Crystal	Space group	System	Functional	Remark	Result	observed
AlAs	-	(110) film, about 10 Å thick	PBE0@PBE	-	calculated band gap 2.06 eV	-
WMoO6	P4cc	V substituting for W, 1 in 4	DFT-PBE	doubtful: the moment doesn't fit the electron count, so bands are partly filled on this k-mesh	calculated gap between filled and empty levels 0.000 eV	-
(1 0 0) monoclinic Sr2CN2Cl2 surface	#12	4.8 Å thick film	revPBE	-	calculated band gap 4.02 eV	-
(1 1 0) cubic magnesium silver antimonide surface	#216	11.4 Å thick film	DFT-PBEsol	-	surface energy 0.74 J/m2	-
Pb5S4Se	R-3m	-	DFT (LDA)	doubtful: the gap is so narrow that the bands may be inverted	hole mass (harmonic mean over directions) 0.096 m_e	-
cobalt metal	-	slab model of the (001) surface, t ≈ 14 Å, outermost Co atoms replaced with Fe	DFT-PBEsol	-	magnetic moment 1.87 μB/atom	-
wurtzite CdSe	P63mc	(10-10) surface, 3.8 Å film	DFT-PBEsol	-	electron affinity 4.00 eV	CdSe (hexagonal, P63mc): electron affinity 4.95 eV
In2AlAsSb2	P3m1	(11-20) surface, 6.7 Å film	DFT-PBEsol	doubtful: it includes the strain energy of another functional's geometry	surface energy 0.56 J/m2	-